| Crystal | Symmetry | Functional | Calculated bandgap energy [eV] |
|---|---|---|---|
| C20H12F2N4O4 | C2/c | r2SCAN+D3(BJ) | 1.63 |